Calculated properties

We ran r2SCAN meta-GGA on Y3IrPtAgIn3 [P-6] and found that its atomic volume is 21.9 Å³/atom. We ran r2SCAN meta-GGA on GaAu4Ca5 [No. 123] and found that its atomic volume is 23.7 Å³/atom.